When the reaction N-AlMe(OiPr)* + H → N-Al(OiPr)* + CH4 (ligand's removal by a hydrogen atom; following N-H* + AlMe2(OiPr) → N-AlMe(OiPr)* + CH4; the grafted Al is bonded to one N and one NH2 of the surface) on AlN(10-10) passivated with NH2 on Al and H on N, one on each top-layer atom (surface supercell of 0.93 nm²) is calculated with RPBE//r2SCAN+rVV10 (remark: not checked against measurements), the adsorption energy before reaction (negative if bound) is -0.04 eV, the reaction energy (from the separated reactants to the separated products) is -1.77 eV, the reaction energy (from the separated reactants to the adsorbed products, before desorption) is -1.63 eV and the desorption energy of the gaseous product is -0.13 eV.

We ran PBEsol on a stack of amorphous Al2O3 between TaN(001) electrodes with 4.8 extra O atoms/nm² (remark: one small model of the interface) and found that its number of Bader electrons gained by the electrode per interface area is -5.06 per nm².

When tricarbonyl(trimethylenemethane)ruthenium adsorbed on a full inhibitor layer of (dimethylamino)trimethylsilane (bound by SiMe3(NMe2) + H* → SiC3H9* + C2H7N; 3.4 per nm²), less one molecule per cell, on OH-terminated amorphous InGaZnO4 (6.9 OH nm⁻²) (supercell area of 1.16 nm²) is calculated with r2SCAN+rVV10 (remark: not checked against measurements; one patch of a glass that a learned potential made; the slab has a lower form), the molecular adsorption energy (negative if bound) is -0.61 eV.

When the reaction Ru(tmm)(CO)3 → C7H5O3Ru* + H* (by C-H scission; Ru(tmm)(CO)3 = tricarbonyl(trimethylenemethane)ruthenium) at a full inhibitor layer of ethanol (bound by EtOH → C2H5O* + ½ H2; 5.4 per nm²), less one molecule per cell, on clean Co(0001) surface (supercell area of 1.47 nm²) is calculated with r2SCAN+rVV10 (remark: not checked against measurements; the inhibitors move aside, over an unknown barrier; the reference layer relaxed to a lower form), the reaction energy (from the separated reactants to the adsorbed products) is 0.17 eV.

We ran RPBE on Cu self-diffusion along the coincidence interface of Cu(111) with Al-terminated α-Al2O3(0001) (matched at 13:4 surface cells, rotated by 13.9°, Al2O3 strained by -4.2% and -4.2%) (remark: the same calculation in r2SCAN missed its lab check; an idealized interface; metastable, as the host can rebuild around the defect; the cell's two interfaces act on each other across the thin layer) and found that its formation energy of the Cu self-interstitial is 0.55 eV.

When water-induced Si–Cl bond scission in the SiH2(SiH3)–Cl cluster model of post-halogen-etch Si in aqueous media (extra explicit H2O: 3, medium: pure water, mechanism: associative) is calculated with LC-ωPBE-D3(BJ)/SMD//B3LYP-D4 (remark: this method missed its lab check; rough, as its top isn't a saddle), the Gibbs energy barrier at 25 °C (largest rise from the reactants or any minimum reached first) is 23.9 kJ/mol and the log10 of the Eyring rate per bond in s⁻¹ (25 °C, in pure water) is 8.6.

When a C atom (in C11H21O2; bonded to H and 2 C) of reacted 2,2,6,6-tetramethyl-3,5-heptanedione (enol) (turned into C11H21O2 (with H from the slab, on Si)) on Si(100)-(2×1), with one H on each dimer atom (coverage 0.42 per nm²) is calculated with PBEsol ΔSCF on r2SCAN+rVV10 geometries (remark: its lab check passed, but had no case like this; other products may be lower), the core-level C 1s binding energy (from the vacuum level of the adsorbate-free surface, calibrated to one measured line) is 288.48 eV.

When monoclinic (P21/c) ZrO2 with Al on 6.25% of the cation sites and compensating vacancies on 1.56% of the O sites (clamped to the polar phase's (001) plane at -1% biaxial strain, in its own lowest orientation, one quasi-random Zr30Al2O63 cell) is calculated with r2SCAN+rVV10, the volume per cation site is 34.21 Å³ and the mean in-plane stress (positive if tensile) is -4.1 GPa.

We ran r2SCAN on HSE06 geometries on a vacancy–hydrogen defect pair (V_Zn–H_i) in B4 zinc oxide (charge +1, spin 1, about Cs symmetry, nucleus: Zn with 4 O at 1.94 to 2.01 Å, 2.01 Å from the atom with the most spin, mean of 2 alike, the lower in isotropic coupling's size of 2 such) and found that its quadrupole coupling eQVzz/h of ⁶⁷Zn is 12.7 MHz and its net spin on the atom (in its Voronoi cell) is 0.013 electrons.

We ran optB88-vdW//rev-vdW-DF2 on the reaction CCCHCCHCC* → CCHCCHCC* + C* on Ru(10-15) (remark: the same calculation in rev-vdW-DF2 missed its lab check; the barrier may be too low, as DFT didn't follow the whole path) and found that its activation barrier from the adsorbed reactant is 1.27 eV.

When a Zn atom (neighbours O at 2.00, 2.02, 2.12, 2.16 and 2.17 Å; nearest metal Zn at 2.82 Å) in Ga-Zn-O in the amorphous phase (Ga:Zn at. ratio 1:2) (quenched structure 2, no defects) is calculated with r²SCAN (remark: not checked against measurements; a learned potential made the glass), the initial-state Zn 1s binding-energy shift (relative to its element's mean in the defect-free film) is -0.07 eV.

When a Zn atom (bonded to 4 O at 1.92 to 2.18 Å) in In-Zn-O in the amorphous phase (In:Zn at. ratio 1:3) (quenched structure 3, no defects) is calculated with r²SCAN (remark: such values missed their lab check; a learned potential made the glass), the quadrupole coupling C_Q of ⁶⁷Zn is 28.9 MHz and the field-gradient asymmetry η is 0.78.

We ran r²SCAN on an O atom (neighbours Ga at 1.80 Å (which has 3 O), Zn at 1.98 Å (4 O), In at 2.13 Å (6 O); 2.23 Å from the defect) at an O vacancy (charge +1; the missing O was bonded to 2 In and 1 Ga; nearest metals Ga at 1.7 Å, In at 2.2 Å, In at 2.4 Å, Ga at 3.2 Å and Zn at 3.4 Å) in a-In–Ga–Zn–O with cation ratio In:Ga:Zn = 3:1:2 (remark: not checked against measurements; a learned potential made the glass; it may ionize in a larger cell; this form is never the stable one in HSE06) and found that its isotropic ¹⁷O hyperfine coupling is -39.2 MHz, its principal ¹⁷O hyperfine value (smallest in size) is -28.2 MHz, its principal ¹⁷O hyperfine value (middle in size) is -28.3 MHz and its principal ¹⁷O hyperfine value (largest in size) is -61.1 MHz.

When a Si atom (bonded to 1 H at 1.53 Å and 3 O at 1.60 to 1.61 Å; bonded to the added H; 1.2 Å into the amorphous SiO2 from the interface) at an O vacancy with added H (charge +1; 0.4 Å into the amorphous SiO2 from the interface) in a stack of SiO2 on InGaZnO4 (both amorphous) is calculated with PBEsol ΔSCF on HSE06 geometries (remark: atoms' shifts narrowly missed their lab check; one small model of the interface; the frozen core made Si's shifts 12% too large in test molecules), the core-level Si 2p binding-energy shift (relative to the mean line inside the amorphous SiO2 without the defect) is -0.39 eV, the initial-state part of the Si 2p shift (relative to the mean line inside the amorphous SiO2 without the defect) is 0.19 eV and the final-state (screening) part of the Si 2p shift (relative to the mean line inside the amorphous SiO2 without the defect) is -0.58 eV.

When CH4 adsorbed on Mo(110) precovered with 5.3 CH3 per nm² (1.12 nm² cell) is calculated with optB88-vdW//rev-vdW-DF2 (remark: the same calculation in rev-vdW-DF2 missed its lab check on clean surfaces), the adsorption energy (negative if bound) is -0.18 eV and the change in adsorption energy from the clean surface (positive if weaker) is -0.02 eV.

We ran rev-vdW-DF2 on a stack of α-In2Se3-type Ga2Se3 (fourfold side down), α-In2Se3-type Ga2Se3 (fourfold side down) and α-In2Se3-type Ga2Se3 (fourfold side up) (bottom to top) in AbBcA BcCaB CbAaC stacking (sites lettered from the bottom, anions in capitals) (remark: not checked against measurements; rough, as the gap is nearly or fully closed) and found that its valence band maximum relative to the vacuum above is -4.999 eV and its conduction band minimum relative to the vacuum above is -4.952 eV.

When Ti2 cluster adsorbed on clean alpha-Al2O3(0001) (most favorable adsorption geometry found, cluster unreacted with the surface) is calculated with PBEsol (remark: the same calculation in r2SCAN+rVV10 missed its lab check), the binding energy per atom against isolated adatoms (positive if bound) is 0.65 eV, the energy to detach one atom as an isolated adatom is 1.31 eV, the energy per atom relative to the bulk metal is 1.55 eV and the binding energy per atom against free atoms (positive if bound) is 4.27 eV.

When fluorite AuAl2(110) under a thin melt-quenched TiN layer (layer loading 44 atoms per square nanometre, mean of 2 model structures, 153 Å² cell in plane) is calculated with PBEsol + Boltzmann transport (remark: the same calculation in r2SCAN missed its lab check on pure metals; a learned potential made the layer; the bare face reconstructs in this cell; so thin a layer can crystallize, which makes the result depend on the cell), the diffuseness 1 - p of electron scattering (share of drift momentum lost, 0 if specular) is 0.926, the added resistivity times thickness per surface of a thick film (averaged over current directions) is 16.27 μΩ cm nm, the added resistivity times thickness per surface of a thick film (current along [1-10]) is 16.18 μΩ cm nm and the added resistivity times thickness per surface of a thick film (current along [001]) is 16.35 μΩ cm nm.

We ran r2SCAN-D4/SMD//B3LYP-D4 on Ge–O bond cleavage in Ge(OH)3-OGe(OH)3 (a cluster model of GeO2) by HCl in aqueous solution (3 additional explicit water molecules, 1 M preassociated etchant, associative pathway) (remark: this method missed its lab check; in ωB97M-V/SMD it lies below a neighboring minimum, so is no barrier from that side) and found that its Gibbs energy of the first transition state relative to the separated reactants (Ge-Cl forms, 25 °C) is 16.6 kJ/mol and its Gibbs energy of the second transition state relative to the separated reactants (H transfer, 25 °C) is 6.3 kJ/mol.

We ran r2SCAN + Boltzmann transport with electron-phonon scattering on Li3Tl (Fm-3m) (remark: this method missed its lab check on Hall coefficients for a constant mean free path) and found that its ordinary weak-field Hall coefficient at 295 K (negative if electron-like) is 1.89 ×10⁻¹⁰ m³/C and its phonon-limited Hall mobility at 295 K is 12 cm²/(V s).

When the (41-54) twin GB in MoP (WC prototype) is calculated with r²SCAN, the shortest Mo-Mo distance is 2.82 Å, the shortest Mo-P distance is 2.34 Å and the shortest P-P distance is 2.22 Å.

We ran ωB97X-D3(BJ) on gaseous SbMe2(NCO)⁺ (doublet, cation of: (isocyanato)dimethylantimony) and found that its Sb-C distance (center to ligand) is 2.107 Å, its Sb-N distance is 1.951 Å, its C-Sb-C angle is 112 degrees, its smallest C-Sb-N angle is 101 degrees and its largest C-Sb-N angle is 105 degrees.

We ran RPBE ΔSCF on r2SCAN+rVV10 geometries on a surface Al atom (bonded to 6 Ru and 3 Al, and to C and Ru of the adsorbate; level with the adsorbate-free surface's top heavy atom) beside intact adsorbed tricarbonyl(2,3-dimethylbutadiene)ruthenium on clean RuAl(110) (surface concentration Γ = 1.00 nm⁻²) (remark: its lab check passed, but had no case like this; at best metastable, as a reacted form is lower) and found that its core-level Al 2p3/2 binding-energy shift (relative to the substrate's own line) is 0.44 eV.

We ran r²SCAN on an O atom (neighbours Zn at 2.10 Å (which has 5 O), In at 2.10 Å (5 O), In at 2.20 Å (5 O), In at 2.27 Å (6 O); 2.49 Å from the defect) at interstitial H (charge 0; as H on metal; nearest metals Zn at 1.8 Å, In at 2.4 Å, Ga at 2.7 Å, In at 3.0 Å and Ga at 3.1 Å) in a-In–Ga–Zn–O with cation ratio In:Ga:Zn = 10:1:1 (remark: a learned potential made the glass; this form is never the stable one in HSE06) and found that its net s spin on the atom (in its PAW sphere) is 0.002 electrons and its net p spin on the atom (in its PAW sphere) is 0.063 electrons.